DFT results

monoclinic rubidium molybdate
functional: HSE06
calculated energy gap: 6.0 eV

orthorhombic Ga2HfTa3 (space group Fmm2)
functional: r2SCAN
calculated energy gap: 0.0 eV

suolunite (Ca2Si2O5(OH)2·H2O)
functional: HSE06
calculated energy gap: 7.1 eV

rhombohedral BiNi7S16 (space group R-3)
functional: HSE06
calculated energy gap: 0.8 eV